formula & symmetry & functional & formation energy [eV per atom] \\
\hline
Ga$_{5}$Pd$_{4}$Co & P4/mmm, No. 123 & GGA-PBEsol & -0.5 \\